DFT results

Within r²SCAN with HSE06 band edges, Na on Al's site in luzonite Ga3AlAs4 [P-43m] (an ordered alloy, with the pure elements as reservoirs) (remark: not checked against measurements) is found to have an E_form (E_F at midgap) of 2.38 eV and an energetically most favorable charge state, Fermi level halfway between VBM and CBM of -2 e. Within HSE06 + one-dimensional multiphonon theory, a Cr_La center in A-La2O3 (overall spin moment 1 μB when the defect charge is +2, 2 μB when it is +1) (remark: the carrier changes its orbital on the way; the host also self-traps holes; from an extrapolated curve; such values missed their lab check badly, and real capture can be far faster) is found to have a direct nonradiative multiphonon hole capture cross section at T = 300 K, initial charge state +1 of 3e-17 cm², a direct nonradiative multiphonon hole capture cross section at T = 150 K, initial charge state +1 of 1.1e-17 cm², a direct nonradiative multiphonon hole capture cross section at T = 450 K, initial charge state +1 of 4.2e-17 cm², a C_p (300 K, direct multiphonon capture, defect charge q = +1 before capture) of 2.3e-10 cm³/s and an apparent activation energy E_σ for hole capture at charge +1, from the cross-section near 300 K of 0.03 eV.